Compound & Symmetry & Case & Functional & Remark & Mean electron mass [m_e] \\
\hline
BiZnPTe & R-3m & - & rev-vdW-DF2 & - & 0.19 \\
sodium cadmium iodide (NaCdI3) & R-3 & +2% biaxial strain in the (0001) plane & PBEsol+D3(BJ) & - & 0.26 \\
vanadium cadmium iodide (VCdI4) & C2/m & - & vdW-DF-C09 & - & 0.43 \\
CNH6F & R3m & - & PBEsol+D3 & - & 0.90 \\
carbon disulfide & Pnma & - & HSE06+D3(BJ) & doubtful & 1.39 \\
Pb2SeTe & - & sheet & DFT (LDA) & - & 0.14 \\
Sn3SiO8 & I-42m & on the lattice of Zr3SiO8 & hybrid DFT (HSE06) & - & 0.22 \\
C22H12S2 & P2_1 & +4.5% shear strain between [010] and [100] & PBEsol+D3(BJ) & doubtful: the cells may differ in a second way, such as a distortion that only some of them made, so their differences needn't come from the stated change & 1.71 \\
Ga2Al4P5As & Cm & +3% biaxial strain in the (001) plane, other dimensions held & mBJ & - & 0.43 \\
carbon dioxide & Cmce & at 0.5 GPa & hybrid DFT (HSE06) & - & 0.71 \\
β-krypton difluoride & - & at 3 GPa & rev-vdW-DF2 & - & 0.87 \\
Cd3GeS3Te & Amm2 & -3% biaxial strain in the (001) plane & HLE17 & - & 0.41 \\